Computed values

inverse spinel diiron nickel tetraoxide [Imma, no. 74] by r²SCAN with the gap of HSE06, with independent particles => imaginary part of the film's refractive index at 248 nm 1.22, refractive index n of the film at 248 nm 2.93
hexagonal SrCuBi [P63/mmc, no. 194] by r²SCAN, with independent particles => imaginary part of the film's refractive index at 248 nm 1.70, refractive index n of the film at 248 nm 1.94
tetragonal Sr8Bi4OF2 [I4/mmm, no. 139] by r²SCAN with the gap of HSE06, with independent particles => imaginary part of the film's refractive index at 248 nm 1.98, refractive index n of the film at 248 nm 1.78
Mn8Co [I4/mmm] by r²SCAN, with independent particles => imaginary part of the film's refractive index at 248 nm 2.67, refractive index n of the film at 248 nm 1.85
V3O7(OH) [P21/m] by r²SCAN+U with the gap of HSE06, with independent particles => imaginary part of the film's refractive index at 248 nm 1.02, refractive index n of the film at 248 nm 2.71
rhombohedral Ca3SnTe4 [R-3m, no. 166] by r²SCAN with the gap of HSE06, with independent particles => imaginary part of the film's refractive index at 248 nm 2.54, refractive index n of the film at 248 nm 1.66
orthorhombic Cs2MnTe2 [Ibam, no. 72] by r²SCAN with the gap of HSE06, with independent particles => imaginary part of the film's refractive index at 248 nm 1.07, refractive index n of the film at 248 nm 2.29
tetragonal Fe3Pd4Cu [P4/mmm, no. 123] by r²SCAN, with independent particles => imaginary part of the film's refractive index at 248 nm 2.18, refractive index n of the film at 248 nm 1.32
orthorhombic Ba6P3O [Cmc21, no. 36] by r²SCAN+rVV10, with independent particles => imaginary part of the film's refractive index at 248 nm 1.40, refractive index n of the film at 248 nm 1.95
hexagonal LiYGe [P-62m, no. 189] by r²SCAN, with independent particles => imaginary part of the film's refractive index at 248 nm 1.85, refractive index n of the film at 248 nm 1.65
tetragonal Nb4N3 by r²SCAN, with independent particles => imaginary part of the film's refractive index at 248 nm 2.00, refractive index n of the film at 248 nm 2.03
orthorhombic Sc5Ag2Si8 [Imm2, no. 44] by r²SCAN, with independent particles => imaginary part of the film's refractive index at 248 nm 2.53, refractive index n of the film at 248 nm 1.81
tetragonal Ti2CuIn [I4/mmm, no. 139] by r²SCAN, with independent particles => imaginary part of the film's refractive index at 248 nm 2.37, refractive index n of the film at 248 nm 2.14
cubic Ho4PtCu3 [Im-3m, no. 229] by r²SCAN, with independent particles => imaginary part of the film's refractive index at 248 nm 2.15, refractive index n of the film at 248 nm 2.32
tetragonal Sr2FeO4 [I4/mmm, no. 139] by r²SCAN, with independent particles => imaginary part of the film's refractive index at 248 nm 0.34, refractive index n of the film at 248 nm 1.69
orthorhombic MgVO3 [Cmcm, no. 63] by r²SCAN with the gap of HSE06, with independent particles => imaginary part of the film's refractive index at 248 nm 0.18, refractive index n of the film at 248 nm 1.82
hexagonal GdV6Sn6 [P6/mmm, no. 191] by r²SCAN, with independent particles => imaginary part of the film's refractive index at 248 nm 2.83, refractive index n of the film at 248 nm 2.36
delta-AuSn [P63/mmc, no. 194] by r²SCAN, with independent particles => imaginary part of the film's refractive index at 248 nm 1.85, refractive index n of the film at 248 nm 0.98
rhombohedral Sb4Se3 [R-3m, no. 166] by r²SCAN+rVV10, with independent particles => imaginary part of the film's refractive index at 248 nm 2.49, refractive index n of the film at 248 nm 0.94
monoclinic LiPd5 [C2/m, no. 12] by r²SCAN, with independent particles => imaginary part of the film's refractive index at 248 nm 2.11, refractive index n of the film at 248 nm 1.23
GdVO4 [I41/amd] by r²SCAN with the gap of HSE06, with independent particles => imaginary part of the film's refractive index at 248 nm 0.11, refractive index n of the film at 248 nm 2.75
Cu2CoO4 [Fd-3m] by r²SCAN+U, with independent particles => imaginary part of the film's refractive index at 248 nm 0.98, refractive index n of the film at 248 nm 1.46
La2ZnSnBi3 [P-4m2] by r²SCAN, with independent particles => imaginary part of the film's refractive index at 248 nm 2.65, refractive index n of the film at 248 nm 1.40
hexagonal Sc7P3 [P63mc, no. 186] by r²SCAN, with independent particles => imaginary part of the film's refractive index at 248 nm 2.02, refractive index n of the film at 248 nm 2.09
monoclinic Pd6Ag3Ge [P21/m, no. 11] by r²SCAN, with independent particles => imaginary part of the film's refractive index at 248 nm 1.76, refractive index n of the film at 248 nm 1.51
hexagonal Hf3ZrN4 [P63/mmc, no. 194] by r²SCAN, with independent particles => imaginary part of the film's refractive index at 248 nm 0.88, refractive index n of the film at 248 nm 2.46
Sc3Co2ZnIn3 [P-6] by r²SCAN, with independent particles => imaginary part of the film's refractive index at 248 nm 2.41, refractive index n of the film at 248 nm 1.87
tetragonal MnPd12Bi3 [P4/mmm, no. 123] by r²SCAN, with independent particles => imaginary part of the film's refractive index at 248 nm 2.05, refractive index n of the film at 248 nm 1.62
cubic La3ZrPd12 [Im-3m, no. 229] by r²SCAN, with independent particles => imaginary part of the film's refractive index at 248 nm 2.71, refractive index n of the film at 248 nm 2.10
tetragonal CrPt6Al [P4/mmm, no. 123] by r²SCAN, with independent particles => imaginary part of the film's refractive index at 248 nm 2.30, refractive index n of the film at 248 nm 1.42
rhombohedral V3MoO6 [R3, no. 146] by r²SCAN+U with the gap of HSE06, with independent particles => imaginary part of the film's refractive index at 248 nm 0.73, refractive index n of the film at 248 nm 2.55
As [Pm-3m] by r²SCAN+rVV10, with independent particles => imaginary part of the film's refractive index at 248 nm 2.34, refractive index n of the film at 248 nm 0.14